Computed values

| compound | symmetry | case | method | remark | result |
|---|---|---|---|---|---|
| ZB gallium arsenide | - | V_As-V_Ga complex, charge -1, spin 1/2, about Cs symmetry, nucleus: Ga with 4 As at 2.45 to 2.47 Å, 4.07 Å from the atom with the most spin | PBEsol on HSE06 geometries | this charge is never the stable one | Voronoi spin population of the atom 0.020 electrons |
| 5-layer stack of BN in Ab Ca Bc Ca Ac stacking | - | stacking order: bottom → top, anions: uppercase | rev-vdW-DF2 with spin-orbit coupling | not checked against measurements | calculated electronic band gap 4.19 eV |
| amorphous SiO2 with 4.1×10¹⁴ OH/cm² | - | reaction Ru(chd)(CO)3 → Ru(chd)(CO)2* + CO (Ru(chd)(CO)3 = tricarbonyl(1,3-cyclohexadiene)ruthenium) at a full inhibitor layer of trimethoxy(propyl)silane (bound by Si(nPr)(OMe)3 + H* → SiC5H13O2* + CH4O; 2.8 per nm²), less one molecule per cell,, 1.45 nm² surface unit cell | r2SCAN+rVV10 | an unconfirmed saddle; one patch of a glass that a learned potential made; the slab has a lower form | length of the reacting Ru–O bond in the transition-state structure 2.62 Å; length of the reacting Ru–C bond in the transition-state structure 2.75 Å |
| lithium aluminide | Fd-3m | substitutional Al on the Li sublattice paired with a single Li vacancy | DFT-r2SCAN | this method missed its lab check on diffusion in compounds | migration barrier E_m 0.17 eV |
| wurtzite aluminum nitride | - | C_i center, charge -2, Cs symmetry, local vibrational mode: the highest of 2 | HSE06 at r2SCAN's lattice | - | harmonic vibrational frequency 1180 cm-1 |
| aqueous [BF2(OH)2]⁻ ion | - | singlet, tetrahedral structure | B3LYP-D4/C-PCM with 12 explicit outer waters | - | av. B–F bond distance 1.450 Å; average B–O distance to the hydroxo ligands 1.444 Å; count of donated hydrogen bonds to outer-sphere water 2; number of hydrogen bonds donated to the solute by outer-shell water molecules 5 |
| amorphous phase of HfO2 | - | reaction Hf-O + HF → Hf-F + H-O of one molecule with one Hf-O bond, at one 1.92 Å bond selected for low transition-state and product energies, attacked Hf coordinated by 7 O, leaving O by 2 Hf, Hf–O–Hf angle 113° | r2SCAN+rVV10 | this method missed its lab check on reaction energies; a learned potential made the glass; other bonds change too; the search is unsure in glasses with a metal; the molecule falls apart with no barrier; the attacked bond doesn't fully break | E(product) − E(empty glass) − E(free molecule) -1.73 eV |
| gaseous RuCp(SiH3)(CO) | - | name: carbonyl(cyclopentadienyl)(silyl)ruthenium | binary-encounter-Bethe (BEB) theory on Hartree-Fock orbitals with an ωB97M-V threshold | not checked against measurements; Hartree-Fock's electronic state may differ from DFT's | Maxwellian-averaged ionization rate coefficient at an electron temperature of 2 eV 9.1e-16 m³/s; Maxwellian-averaged ionization rate coefficient at an electron temperature of 3 eV 5.9e-15 m³/s; Maxwellian-averaged ionization rate coefficient at an electron temperature of 5 eV 3.3e-14 m³/s; Maxwellian-averaged ionization rate coefficient at an electron temperature of 10 eV 1.6e-13 m³/s |
| NH3(ads) on O-precovered Ru(10-15) with an O areal density of 8.9 × 10^14 cm⁻² | - | 1.35 nm² surface supercell | rev-vdW-DF2 | the layer rearranges into a higher form than its reference, and a lower one may exist; the search may have missed a lower arrangement of the layer | shortest N-Ru distance (adsorbate N, surface Ru) 2.18 Å; N–H bond length in the adsorbate 1.03 Å |
| TiN(111) with a full layer of O in place of the next N layer, with adsorbed Si2Cl6 | - | adsorbed without dissociation, 1.08/nm² | rev-vdW-DF2 | not checked against measurements; an idealized termination | adsorbate binding energy E_b (more negative = stronger binding) -0.47 eV |
| amorphous InGaZnO4 of low density (4.75 g/cm³) | - | O atom (bonded to 1 In, 1 Ga and 1 Zn; 3.47 Å from the defect) at an O vacancy (charge 0; the missing O was bonded to 1 In, 1 Ga and 1 Zn; nearest metals Ga at 1.5 Å, In at 1.9 Å, Zn at 2.2 Å, Ga at 3.3 Å and Ga at 3.4 Å) | DFT-r2SCAN | such values missed their lab check; a learned potential made the glass | ¹⁷O quadrupolar coupling constant C_Q 3.90 MHz; asymmetry parameter of the nuclear quadrupole interaction 0.35 |
| gas-phase dissociative electron attachment e⁻ + AlH2(iBu) → AlH(iBu) + H⁻ | - | - | PBE0-D3(BJ)//ωB97X-D3(BJ) | not checked against measurements | minimum energy thermochemically required for the reaction at 0 K 2.78 eV |
| aqueous oxidation of the Si-H bond of SiH(SiH3)2-H (a cluster model of silicon) by H2O2 with H3O⁺ | - | 3 extra explicit H2O, preassociated etchant at 1 mol/L, concerted oxidation | ωB97M-V/SMD//B3LYP-D4 | this method missed its lab check | Gibbs energy change ΔG for forming the prereaction complex from the separated reactants at 25 °C 21.3 kJ mol⁻¹; ΔG of the product complex vs. separated reactants (25 °C) -390.3 kJ mol⁻¹ |
| hydroxylated (-111) facet of m-ZrO2 bearing 2.3 terminal and 2.3 bridging OH groups plus 2.3 adsorbed H2O per nm² | - | surface O atom (bonded to 2 H and Zr; donating an H bond to O; level with the surface's top heavy atom; one of 3 alike) | r2SCAN+rVV10 | - | shortest O-H bond distance 0.97 Å; max. O-H bond distance 1.01 Å; O-Zr bond distance 2.32 Å; H···A contact length of the donated hydrogen bond (A = O) 1.65 Å |
| surface step Ni(CO)(ads) → Ni(ads) + CO(ads) on NiSi2(111) with Si termination | - | - | RPBE//rev-vdW-DF2 | this method puts whole depositions too far uphill | energy change of the surface reaction, each species adsorbed on its own 1.28 eV |
| F at the Σ9 (114)[1-10] symmetric tilt grain boundary in bcc Mo | - | 1.19 solute atoms per nm² | DFT-PBEsol | the same calculation in r2SCAN missed its lab check | minimum segregation energy over all sites, relative to the most stable bulk Mo site (negative if bound) -2.66 eV |
| the reaction Al(iPr-amd)(CH3)* → Al(CH3)* + iPr-amd* on Al/Ni-terminated NiAl(110) | - | iPr-amd: N,N'-diisopropylacetamidinate | r2SCAN+rVV10//rev-vdW-DF2 | this method puts whole depositions too far uphill | energy change of the surface reaction, each species adsorbed on its own 0.40 eV |
| gas-phase ion-pair formation e⁻ + AlMe(tBu) → AlMe⁺ + tBu⁻ + e⁻ | - | - | r2SCAN-D4//ωB97X-D3(BJ) | not checked against measurements | minimum energy thermochemically required for the reaction at 0 K 9.16 eV |
| Al(N(CH3)2) adsorbed on Al/Ir-terminated IrAl(110) | - | - | RPBE//rev-vdW-DF2 | the same calculation in rev-vdW-DF2 missed its lab check | formation energy relative to Al(s), CH4(g), NH3(g) and H2(g) 0.43 eV |
| substitutional N on the O site at the 90° head-to-tail (011) domain wall of orthorhombic Pca2_1 HfO2 | - | a twin that exchanges b and c, by the operation (a,c,b), charge -1, defect at (0.25, 0.75, 0.25) of the non-polar parent's cell, O site 3-fold in one domain and 4-fold in the other, one defect per 74 Å² of wall, wall moving with oxygen staying in its cation tetrahedron | LDA on r2SCAN+rVV10 geometries | not checked against measurements | intrinsic domain-wall motion barrier (no defect) for the same wall area 0.088 eV |
| amorphous In-Ga-Zn-O (In:Ga:Zn = 3:1:1) | - | O atom (bonded to 3 In and 1 Ga; 3.00 Å from the defect) at interstitial H (charge -1; as a hydroxyl; nearest metals In at 2.4 Å, In at 2.5 Å, In at 2.9 Å, Ga at 2.9 Å and Ga at 3.3 Å) | DFT-r2SCAN | such values missed their lab check; a learned potential made the glass; metals trap two of the electrons, and in HSE06 such forms are almost never as stable as charge +1 | ¹⁷O quadrupolar coupling constant C_Q -2.22 MHz; asymmetry parameter of the nuclear quadrupole interaction 0.40 |
| CH3CH2CH2 adsorbate on the Al/Co-terminated CoAl(110) facet | - | - | rev-vdW-DF2 | - | shortest C-Co distance (adsorbate C, surface Co) 2.18 Å; shortest C-Al distance (adsorbate C, surface Al) 2.19 Å; largest C-C bond length inside the adsorbate 1.55 Å |
| gaseous Si(nPr)Cl2 | - | name: dichloro(propyl)silicon | PBE0-D3(BJ)//ωB97X-D3(BJ) | not checked against measurements | vertical ionisation energy (VIE) 8.22 eV; adiabatic ionisation energy 7.04 eV; vertical electron affinity 1.18 eV; VDE of the anion 2.78 eV |
| diamond cubic silicon | Fd-3m | vanadium interstitial defect, spin-polarized, total moment 3 μB at charge state +2 and 4 μB at charge state +1 | DFT-r2SCAN | this level is far from its measurements; such values missed their lab check | lattice relaxation energy in charge state +2, starting from the relaxed structure of charge state +1 0.02 eV; Huang-Rhys parameter for charge state +2, from the relaxed geometry of charge state +1 0.60; accepting-mode phonon energy ħΩ for charge state +2, along the +2/+1 configuration coordinate 31 meV; lattice relaxation energy in charge state +1, starting from the relaxed structure of charge state +2 0.02 eV; Huang-Rhys parameter for charge state +1, from the relaxed geometry of charge state +2 0.59; accepting-mode phonon energy ħΩ for charge state +1, along the +2/+1 configuration coordinate 31 meV |
| perovskite CaTiO3:Y,Al (1 Y_Ca + 1 Al_Ti per 8 f.u.) | - | SQS, no configurational averaging, zero stress, space group: P1 | DD-PBE0 on r2SCAN+rVV10 geometries | not checked against measurements | calculated electronic band gap 4.04 eV |
| Lu3Ni8Al | P6_3/mmc | r2SCAN lattice parameters and atomic positions | r2SCAN + spin-orbit coupling + Boltzmann transport with a constant mean free path | not checked against measurements | transverse orbital magnetoresistance ratio averaged over three axes for field times mean free path of 100 T nm 4.8 %; transverse orbital magnetoresistance ratio averaged over three axes for field times mean free path of 1000 T nm 88 %; ordinary (orbital) longitudinal magnetoresistance averaged over three axes at a field–mean-free-path product of 100 T nm 2.1 %; ordinary (orbital) longitudinal magnetoresistance averaged over three axes at a field–mean-free-path product of 1000 T nm 25 % |
| Si–Si bond rupture in aqueous medium with OH⁻ as the etching species (silicon represented by the cluster Si(SiH3)3–SiH3) | - | plus 3 explicit H2O, etchant conc. 1 M, proceeding associatively on a path other than the lowest found | r2SCAN-D4/SMD//B3LYP-D4 | this method missed its lab check | maximum Gibbs energy rise from the reactants or any minimum to a later transition state at 25 °C 79.3 kJ mol⁻¹ |
| gas-phase dissociative electron attachment e⁻ + SiCpF2 → SiCpF⁻ (rearranged) + F | - | - | CCSD(T)//ωB97X-D3(BJ) | not checked against measurements | minimum energy thermochemically required for the reaction at 0 K 4.25 eV |
| polar orthorhombic Hf0.75Zr0.25O2 (space group 29) with cation-site Sr at 3.12% and compensating O vacancies on 1.56% of the O sublattice | - | stress-free, one Hf23Zr8SrO63 SQS, monodomain, 1 = long axis, 3 = polarization direction with fluorite as the nonpolar reference | DFT (LDA) | not checked against measurements | piezoelectric strain coefficient d33 -3.0 pm/V; piezoelectric strain coefficient d31 -0.7 pm/V; piezoelectric strain coefficient d32 -2.8 pm/V; piezoelectric strain coefficient d15 -1.6 pm/V; piezoelectric strain coefficient d24 7.2 pm/V; film piezoelectric modulus d33,f under substrate clamping, along c -4.16 pm/V |
| amorphous phase of GeS2 | - | 5 cells, 102 atoms per cell | r2SCAN+rVV10 | a learned potential made the glass | calculated median electronic gap at k = 0 including band tails 1.50 eV |
| gas-phase ion-pair formation e⁻ + Ta(CH2Ph)Cl4 → TaCl4⁻ + CH2Ph⁺ + e⁻ | - | - | r2SCAN-D4//ωB97X-D3(BJ) | not checked against measurements; a ground state's spin is unsure | minimum energy thermochemically required for the reaction at 0 K 7.54 eV |
| clean tungsten (110) surface | - | reaction HfCpCl3 → C5H4Cl3Hf* + H* (by C-H scission; HfCpCl3 = trichloro(cyclopentadienyl)hafnium), 1.13 nm² surface unit cell | rev-vdW-DF2//r2SCAN+rVV10 | not checked against measurements | ΔE_rxn (separated reactants → adsorbed products) -3.53 eV |